Computed values

- manganese as an impurity at the Σ = 11 (113) symmetrical tilt boundary about [1-10] in b.c.c. molybdenum, substituting for Mo, 1.01 solute atoms per nm²: PBEsol (remark: the functionals differ on the solute's moment) moment on the Mn solute atom 0.00 μB